At the transition-state theory on r²SCAN+rVV10 level, the reaction C2H3O2* + H2 → AcOH + H* at a full inhibitor layer of acetic acid (bound by AcOH + OH* → C2H3O2* + H2O; 3.4 per nm²) on amorphous SiO2 with 4.1×10¹⁴ OH/cm² (10 Pa gas pressure, 1.45 nm² cell) (remark: this method missed its lab check on layers' densities and losses; one patch of a glass that a learned potential made; the loss may only thin the layer; the slab has a lower form) shows a log10 of the net rate per site in s⁻¹ at 150 °C, ignoring competing reactions of -17.6, a log10 of the net rate per site in s⁻¹ at 250 °C, ignoring competing reactions of -13.8, a log10 of the net rate per site in s⁻¹ at 350 °C, ignoring competing reactions of -11.3 and a log10 of the net rate per site in s⁻¹ at 450 °C, ignoring competing reactions of -9.4.
According to RPBE//rev-vdW-DF2, Mo(HCl)(NH2)* dissociation to Mo(NH2)* + HCl* on β-Mo2N(001) (Mo/N termination) (remark: only an estimate, as no saddle converged; further bonds break past the saddle; the top lies below the separated reactants or products) has an Ea from the adsorbed reactant of 0.18 eV.
At the PBEsol + Landauer transport level, the L12 Al3Sc Σ5 (210)[001] symmetric tilt boundary with Ta replacing Sc (areal solute density 2.68 atoms/nm²) (remark: the same calculation in r2SCAN missed its lab check on pure metals' clean boundaries; may not be converged) shows a ΔRA relative to the clean boundary of 0.49 fΩ m², a RA product of 1.97 fΩ m², a mean electron reflection probability of 53.3 % and a conductance per area from the Landauer formula of 0.2704 ×10¹⁵ S/m².
According to r²SCAN+rVV10, a substrate-free Hf0.5Zr0.5O2 film with a thickness of 8 cation layers, cut parallel to the (101) plane of the polar Pca21 crystal (P ∥ c, alternating Hf/Zr planes, unpassivated) (remark: not checked against measurements) has a ⟨d_bond⟩ in cation layer 1 from the P+ face of 2.064 Å, a ⟨d_bond⟩ in cation layer 2 from the P+ face of 2.128 Å, a ⟨d_bond⟩ in cation layer 3 from the P+ face of 2.136 Å, a ⟨d_bond⟩ in cation layer 4 from the P+ face of 2.126 Å, a ⟨d_bond⟩ in cation layer 5 from the P+ face of 2.126 Å and a ⟨d_bond⟩ in cation layer 6 from the P+ face of 2.133 Å.